DFT results

Crystal; Symmetry; Method; Polycrystalline shear wave velocity [km s⁻¹]; Elastic-constant Debye temperature TD [K]
La₂W₄Si₃GeC₂; I4mm; PET-OMAD-S (machine-learned potential); 2.961; 387.3
GdIr₃Pt₂; P6/mmm; r2SCAN; 2.404; 307.8
Mo2PtCu; Pmm2; PBEsol; 2.546; 352.1
Al₃Ga₃P₄As₂; P3m1; r2SCAN; 3.758; 448.7
Cs₄K₂Rb₂SeS₃; Fmm2; PBEsol; 1.334; 129.8
BaLaZn2In2; P-3m1; PBEsol; 2.107; 230.2
NaAg3Cl2I2; C2; PBEsol; 0.814; 88.29
MgPb2SnTeS3; Pm; PBEsol; 1.855; 209.4